{"compound": "tetragonal AgAu3La2Si4", "space_group": "P-4m2", "system": "In-for-Au substitution (5-fold site), 1 in 12", "method": "HSE06 hybrid DFT", "substitution energy [eV]": 1.4}
{"compound": "KCr5Se8", "space_group": "C2/m", "method": "r2SCAN meta-GGA", "lattice constant a [Å]": 18.96, "lattice constant b [Å]": 3.678, "lattice constant c [Å]": 9.100}
{"compound": "monoclinic Te6VZr2", "space_group": "C2/m", "system": "ultrathin sheet, 2 layers", "method": "HSE06+D3(BJ)", "magnetic moment [μB per atom]": 0.2}
{"compound": "tetragonal Al5PtRh4", "space_group": "P4/mmm", "system": "(110)-oriented surface, 6.2 Å film", "method": "HSE06 hybrid DFT", "computed band gap [eV]": 0.0}